Simulation summary

| crystal | space group | system | theory | remark | electron effective mass m* [m0] | lab value |
|---|---|---|---|---|---|---|
| ZnGa₂Se₄ | I4̄ | constrained to the CdGa₂Se₄ lattice | PBE | - | 0.13 | - |
| LuAlO₃ | P6₃/mmc | - | SCAN | - | 0.37 | - |
| LiSbSe₂ | P3m1 | - | TPSS | doubtful | 0.13 | - |
| Sc₂In₂BN₅ | R3m | - | PBEsol | - | 0.35 | - |
| NbW₂ReS₈ | Pmm2 | +0.8% strain applied along the [001] axis | rev-vdW-DF2 | - | 0.67 | - |
| AuCu₂I₃ | P3m1 | -1.2% strain applied along the [112̄0] axis | PBE+D3(BJ) | doubtful: the differences between the cells may be largely numerical noise or rounding | 0.11 | - |
| SnSi₇C₈ | Cm | -4.5% strain applied along the [001] axis | GFN1-xTB (tight binding) | - | 0.62 | - |
| YTaO4 | P-4m2 | - | BLYP | doubtful | 0.68 | - |
| LuAl₃O₆ | R3 | -0.8% strain applied along the [11̄00] axis | PBE | - | 0.38 | - |
| Mo₂TeS₃ | Cm | - | PBE+D3(BJ) | doubtful | 0.57 | - |
| Pb₂STe | Pmm2 | (100)-plane biaxial strain: +3%, cell clamped out of plane | r²SCAN | - | 0.20 | - |
| TiO₂ | P4₂/nmc | at a pressure of 8 GPa | rSCAN | - | 0.75 | TiO2 (anatase, I41/amd) at ambient pressure: electron mass = 1 m_e (approximate) |